DFT results

DFT-HSE06 run on HfCr₅Ga₂ [P4̄m2] finished: mean atomic volume = 13.2 Å³ per atom
DFT-PBEsol run on TiCoGe [P-62m] finished: mean atomic volume = 13.3 Å³ per atom